DFT results

crystal; space group; case; theory; remark; result
B2Hf; #191; vacancy-mediated migration of Rh, on Hf's site, paired with a vacancy of Hf; DFT (r2SCAN); "not checked against measurements; may not be converged with the cell's size"; impurity–vacancy binding energy (positive if attractive) 0.39 eV
O vacancy in the near-interface region of SiO2 on strained Si0.5Ge0.5(001) (matched to Si); -; 0.9 Å into the Si0.5Ge0.5 from interface 1, total charge 0, reaction: Si-Si + H2O → Si-OH + H-Si; HISS; "one path at one site in one model; the bonds that change differ from those named; the reactants have a lower arrangement; not checked against measurements"; "forward barrier height 0.28 eV; energy of reaction (final minus initial state) -1.36 eV"
Ge(100)-(2×1):H,OH with one of each on every dimer and all OH along the same edge of the row; -; "surface O atom (bonded to H, and to Hf of the adsorbate; 0.2 Å below the adsorbate-free surface's top heavy atom) beside reacted Hf(NMe2)4 (turned into C8H26HfN4O (with H2O from the slab, on Ge and O)), coverage 0.78 per nm²"; r²SCAN+rVV10; other products may be lower; "d_O-H 0.96 angstrom; bond length between surface O and adsorbate Hf 2.04 angstrom"
interstitial O near the interface of amorphous HfO2 on amorphous In3GaZn2O8; -; 0.8 Å into the amorphous HfO2 from interface 2, bonded to 3 Hf + 1 Zn at charge 0, bonded to 3 Hf + 1 Zn at charge -2; TASK; "one site in one model; the same calculation in HSE06 missed its lab check"; effective correlation energy U for defect charge q = -1 -0.23 eV
AlCV2; #194; Sb diffusing interstitially; DFT (r2SCAN); -; "magnetic moment of the antimony atom in the minimum-energy configuration 0 μB; relaxation volume in the lowest-energy state 20.9 Å3; shortest Sb-V distance in the lowest-energy state 2.71 angstrom; shortest Sb-Al distance in the lowest-energy state 2.96 angstrom"
rutile O2Ti; -; Cu incorporated on the Ti sublattice, net spin 2 μB at charge -1 and 1 μB at charge -2; DD-r²SCAN; depends on the cell's size; "(2-/1-) level relative to the valence band maximum 1.14 eV; (2-/1-) level's depth below the conduction band minimum 2.33 eV"
OZn; -; Ag-vacancy pair (Ag_Zn–v_Zn), charge 0, spin 1/2, about Cs symmetry, nucleus: Zn with 4 O at 1.96 to 1.98 Å, 4.39 Å from the atom with the most spin, mean of 2 alike; hybrid DFT (HSE06); -; "Voronoi spin population of the atom 0.001 electrons; d-orbital spin population in the atom's PAW sphere 0.001 electrons"
α-cristobalite SiO2(101) with 4.9 single silanols per nm²; -; "band of the Si-O stretch of OH bonded to Si (mixed with the motion of the slab's own bonds; 4 modes per cell) at the reacting site before the step Mg-O-H* + HfCl4 → Mg-O-HfCl3* + HCl (earlier: MgCp2 binds at O-H and loses Cp as CpH, then H2O replaces the grafted group's Cp with OH, releasing CpH), 1.6 nm² cell"; r²SCAN+rVV10; "not checked against measurements; other bonds also changed, which the equation doesn't show"; infrared intensity I⊥ (per cell, field perpendicular to the surface plane) 360 km/mol
IrSi; #62; vacancy-mediated migration of Sb, on Si's site, paired with a vacancy of Si, axes b < a < c, rich limits set by the pure elements or spontaneous vacancies, ignoring other compounds; RPBE on r²SCAN geometries; "the same calculation in r2SCAN missed its lab check; an upper bound; diffusion in real samples may be far faster"; "Ir-rich activation energy for diffusion via equilibrium vacancies 2.87 eV; Si-rich activation energy for diffusion via equilibrium vacancies 4.20 eV"
a-In2O3; -; "O atom (bonded to 4 In; 3.92 Å from the defect) at an O vacancy with one H 2.1 Å away (charge -1; as H on metal; the missing O was bonded to 3 In; the metals nearest to the vacant site are In at 1.6 Å, In at 1.8 Å, In at 2.1 Å, In at 3.6 Å and In at 3.8 Å)"; DFT (r2SCAN); "such values missed their lab check; a learned potential made the glass; it may ionize in a larger cell; metals trap two of the electrons, and in HSE06 such forms are almost never as stable as charge +1"; "¹⁷O QCC (C_Q) -2.13 MHz; asymmetry parameter of the nuclear quadrupole interaction 0.56"
Ni3Al; Pm-3m; randomly placed Al atoms on Ni sites, 2.9 per 100 lattice sites, or 4% of the Ni sites, begun with parallel moments, atoms at rest, averaged over directions, two spin channels in parallel; LDA + Kubo-Greenwood on PBEsol geometries; "the extrapolation to zero broadening is over 20% unsure; may be somewhat high, as the method gives the perfect crystal a resistivity too; spin mixing could raise it; spin-orbit coupling, which is left out, would probably raise it; any ferromagnetism of this host is weak, and may not be real"; "ρ0 24.1 micro-ohm cm; residual resistivity per unit defect concentration 8.4 μΩ cm per % of sites"
Ir; #225; random distribution of Pd on the Ir sublattice, 12.0 per 100 lattice sites, atoms at rest, averaged over directions; LDA + Kubo-Greenwood on PBEsol geometries; spin-orbit coupling, which is left out, would probably raise it; "ρ0 14.8 micro-ohm cm; residual resistivity per unit defect concentration 1.2 μΩ cm per % of sites"